Formula, Symmetry, System, Method, Remark, Result
organosilica glass (SiCOH) with Si:CH3 = 3:2 (model composition Si27C18O45H54), -, "reaction Si-CH3 + H2O → Si-OH + CH4 of one molecule with one Si-CH3 bond, one bond chosen for product stability, 1.84 Å long, coordination 3 O + 1 C at the attacked Si and 3 H + 1 Si at the leaving C, angles to the bond at that C 107°, 112°, 113°", r2SCAN+rVV10, the glass is a bond-switching model, "ZPE(pre-reaction complex) − ZPE(free molecule) − ZPE(empty glass) 0.08 eV; ZPE(TS) − ZPE(free gas) − ZPE(empty glass) -0.03 eV; vibrational zero-point term in the reaction energy (starting from the free molecule and the gas-free glass, ending with the by-product as free gas) 0.02 eV"
"H/Si0.5Ge0.5(100)-(2×1) with two H per dimer, one on each atom", -, "C atom (in C2H2F3O2; bonded to 3 F and C) of reacted CF3COOH (turned into C2H2F3O2 (with H from the slab, on Si)), adsorbed at a surface density of 0.82 × 10¹⁴ per cm²", r2SCAN ΔSCF on r2SCAN+rVV10 geometries, one random arrangement of the alloy; other products may be lower, "C 1s binding energy (referenced to the vacuum level of the adsorbate-free surface, calibrated to one measured line) 297.05 eV"
wurtzite AlN doped with 8.33% In on the cation sites, -, "biaxially strained (0%) (0001) film, single Al44In4N48 SQS, coherent polarization reversal through the layered hexagonal phase", DFT (PBEsol), not checked against measurements, "transition-state energy for polarization switching, relative to the initial polar state 436.6 meV per formula unit; ΔE between final and initial polarization states, E_final − E_initial, with dopants kept on their original sites 0.0 meV per formula unit; spontaneous polarization P_s (half the switched charge along c) 131.7 μC/cm²"
CH3C(CH2)CH3 adsorbed on Si-terminated TaSi2(10-12), -, -, rev-vdW-DF2, -, "vibrational zero-point energy change accompanying adsorption 0.01 eV; net adsorbate charge (Bader partitioning of the electron density) -1.19 e; work-function difference between the surface with and without the adsorbate, one adsorbate per 1.53 nm² -0.45 eV; highest harmonic vibrational frequency of the adsorbate 2988 1/cm"
oxygen-deficient Ga-doped rutile TiO2 (2 Ti-site Ga and 1 O vacancy in 8 f.u.), -, "epitaxial (001) film at a biaxial strain of -2%, most stable of the arrangements tested, Cm phase, in the ideal rutile frame with a ≤ b", r2SCAN+rVV10, not checked against measurements; functionals disagree on whether it's polar; undoped rutile TiO2 comes out much too soft; includes local shifts around the defects, site-averaged Ti polar displacement δ_a 0.060 Å; mean Ti polar displacement ⟨u_b⟩ 0.060 Å; average Ti polar off-centering along c 0.066 Å; ionic polarization calculated from formal charges 12.3 μC/cm²
"P42/nmc tetragonal HfO2, Dy on 6.25% of cation sites, compensating O vacancies on 1.56% of O sites", -, "fully relaxed, single Hf30Dy2O63 SQS", HSE06 on r2SCAN+rVV10 geometries, not checked against measurements; 4f levels left out, calculated band gap (counting any defect levels) 6.11 eV
Rh6/Ag(111), -, "most stable configuration found, no reaction with the surface", DFT (PBEsol), the same calculation in r2SCAN+rVV10 missed its lab check, "binding energy per atom relative to isolated adatoms (positive = bound) 1.51 eV; single-atom removal energy, referenced to an isolated adatom on the surface 2.02 eV; energy per atom relative to the bulk metal 1.76 eV; E_b/n relative to isolated gas-phase atoms (positive = bound) 4.91 eV; splitting energy into 4-atom + 2-atom adsorbed clusters 2.38 eV; splitting energy into 3-atom + 3-atom adsorbed clusters 2.42 eV"
clean Ru(0001) surface, -, "Si atom (in C3H9Si; bonded to 3 C, and to 3 Ru of the surface) of reacted SiMe3Cl (split into C3H9Si (on Ru) and Cl (on Ru)), adsorbed at a surface density of 0.99 × 10¹⁴ per cm²", r2SCAN+rVV10, other products may be lower, d_min(Si–C) 1.89 Å; maximum Si–C bond length 1.93 Å; closest Si–Ru contact distance to the surface 2.46 Å; Si-Ru bond length to surface (max) 2.65 Å; Δz above the uppermost heavy atom of the adsorbate-free surface 2.1 Å
*Al(CH3)Cl2 → *Al(CH3)Cl + *Cl over Rh(111), -, -, rev-vdW-DF2, this method puts whole depositions too far uphill, "reaction energy E_rxn, non-interacting separate adsorbates -0.21 eV"
SiBrCl3 adsorbed on Si-terminated TiSi2(111) (Strukturbericht C54), -, -, rev-vdW-DF2, this method missed its lab check on binding energies, "ΔG_ads (harmonic approximation, 200 °C, 10 Pa) 0.85 eV; ΔG_ads (harmonic approximation, 300 °C, 10 Pa) 1.10 eV; ΔG_ads (harmonic approximation, 400 °C, 10 Pa) 1.34 eV"
tungstenite (tungsten disulphide), "P63/mmc, #194", "pair made of the hydrogen interstitial and the hydrogen interstitial (H_i–H_i), 2H polytype, at the measured lattice, charge 0, C2h symmetry, atom: the other of the defect's two H, with 1 H as neighbours", r2SCAN meta-GGA, -, "largest eigenvalue of the on-site force-constant matrix (all other atoms held fixed) 32.6 eV/Å²; on-site IFC (intermediate axis, other atoms fixed) 1.33 eV/Å²; lowest eigenvalue of the single-atom Hessian (all other atoms frozen) 0.78 eV/Å²; harmonic ZPE(H) − ZPE(D) 59 meV"
reaction AlH(EtCp)* → AlH* + (EtCp)* on Al/Ir-terminated IrAl(110), -, -, RPBE//rev-vdW-DF2, -, reaction barrier measured from the adsorbed reactant 0.28 eV